First-principles data

Task: estimate the DFT-r2SCAN result for ZrIrPdAl in No. 216.
Answer: 400–700 nm absorption cross section per volume of a sphere in water in the small-particle limit 14 μm²/μm³ and 700–1350 nm absorption cross section per volume of a sphere in water in the small-particle limit 8.1 μm²/μm³

Task: estimate the DFT-r2SCAN result for MnCoSb2 in Pmma.
Answer: volume per atom 19.0 Å³ per atom

Q: What does DFT-r2SCAN give for Fe2MnAl in No. 99?
A: The 400–700 nm absorption cross section per volume of a sphere in water in the small-particle limit is 16 μm²/μm³ and the 700–1350 nm absorption cross section per volume of a sphere in water in the small-particle limit is 5.6 μm²/μm³.

Task: estimate the DFT-r2SCAN result for AgInTiS3 in Cmcm.
Answer: elastic tensor component C44 19.2 GPa, elastic tensor component C55 30.0 GPa and elastic tensor component C66 22.4 GPa

Task: estimate the DFT-r2SCAN result for BaO2 in Pnma.
Answer: elastic tensor component C44 27.3 GPa, elastic tensor component C55 49.7 GPa and elastic tensor component C66 35.6 GPa

Task: estimate the DFT-r2SCAN result for Y2Cu2Sn in No. 71.
Answer: Vzz(Y) -2.66 ×10²¹ V/m², Y quadrupolar asymmetry parameter ηQ 0.84, Vzz(Cu) 2.33 ×10²¹ V/m², Cu quadrupolar asymmetry parameter ηQ 0.79, absolute value of eQV_zz/h at the copper nucleus 12.4 MHz and highest NQR transition frequency for Cu 6.80 MHz

Task: estimate the DFT-r2SCAN result for Mg6Ag2Ga in No. 71.
Answer: mean Mg Bader volume 9.2 Å3, mean Ag Bader volume 41.5 Å3 and mean Ga Bader volume 46.2 Å3

Task: estimate the r2SCAN+rVV10 result for CsAgMnTe2 in No. 67.
Answer: net spin moment 0.00 μ_B/atom